Q: What does hybrid DFT (HSE06) give for HfTi2Fe2OsAl6 (Cm) (remark: doubtful: it includes the strain energy of another functional's geometry)?
A: The energy relative to the composition-weighted average of HfTi2Os3Al6 and HfTi2Fe3Al6 in their Imm2 forms is -6.985 meV/atom.